Calculated properties

amorphous indium gallium zinc oxide with an atomic ratio of In:Ga:Zn = 3:2:1, Ga atom (neighbours O at 1.98, 2.01, 2.03, 2.07 and 2.32 Å; H at 1.59 Å; nearest metal In at 3.20 Å; 1.59 Å from the defect) at interstitial H (charge -1; as H on metal; nearest metals Ga at 1.6 Å, Ga at 2.9 Å, In at 3.0 Å, Zn at 3.5 Å and Ga at 3.5 Å); r2SCAN ΔSCF (remark: not checked against measurements; a learned potential made the glass; usually not the lowest form at this charge; without the cell's charged background, about 0.2 eV higher per unit of positive charge); XPS chemical shift ΔE<sub>b</sub> of the Ga 2p level relative to its mean in the defect-free film -0.45 eV
amorphous indium gallium zinc oxide with an atomic ratio of In:Ga:Zn = 1:4:1, Ga atom (neighbours O at 1.83, 1.85 and 1.86 Å; H at 1.57 Å; nearest metal Zn at 3.01 Å; 1.57 Å from the defect) at an O vacancy with one H 3.1 Å away (charge -1; as H on metal; the missing O was bonded to 3 Ga; the metals nearest to the vacant site are Ga at 1.6 Å, Ga at 2.3 Å, Ga at 2.6 Å, Ga at 3.0 Å and Zn at 3.2 Å); r2SCAN ΔSCF (remark: not checked against measurements; a learned potential made the glass; it may ionize in a larger cell; metals trap two of the electrons, and in HSE06 such forms are almost never as stable as charge +1; includes a lasting rearrangement of the glass; without the cell's charged background, about 0.2 eV higher per unit of positive charge); XPS chemical shift ΔE<sub>b</sub> of the Ga 2p level relative to its mean in the defect-free film -0.37 eV
amorphous InGaO_x (In/Ga = 2/1), Ga atom (neighbours O at 1.83, 1.89 and 1.90 Å; H at 1.53 Å; nearest metal Ga at 2.88 Å; 1.53 Å from the defect) at interstitial H (charge -1; as H on metal; nearest metals Ga at 1.5 Å, In at 2.5 Å, Ga at 2.6 Å, Ga at 3.1 Å and In at 3.4 Å); r2SCAN ΔSCF (remark: not checked against measurements; a learned potential made the glass; usually not the lowest form at this charge; includes a lasting rearrangement of the glass; without the cell's charged background, about 0.2 eV higher per unit of positive charge); XPS chemical shift ΔE<sub>b</sub> of the Ga 2p level relative to its mean in the defect-free film 0.00 eV
Al<sub>2</sub>O<sub>3</sub>/GaN(0001) stack, Ga atom (bonded to 1 O at 1.89 Å and 3 N at 1.95 to 1.96 Å; 2.3 Å from the defect's centre; 0.7 Å into the GaN from the interface at the Ga face (0001) of GaN) at interstitial H (charge +1; 2.2 Å into the GaN from the interface at the Ga face (0001) of GaN) in a stack; PBEsol ΔSCF on HSE06 geometries (remark: atoms' shifts narrowly missed their lab check; one small model of the interface; the glass has partly ordered); E<sub>B</sub>(Ga 2p, with defect) − E<sub>B</sub>(Ga 2p, same atom without defect) 0.37 eV; initial-state contribution to the Ga 2p core-level shift relative to the same atom without the defect 0.35 eV; screening part of the defect-induced Ga 2p core-level shift (same atom, with vs. without the defect) 0.02 eV